crystal; space group; theory; result
HfN2Zr2; No. 10; r2SCAN; "avg. distance from Hf to its 3 NNs 2.256 Å; avg. distance from Zr to its 3 NNs 2.302 Å"
HfMoN2Ti2; No. 5; r2SCAN; avg. distance from Hf to its 3 NNs 2.183 Å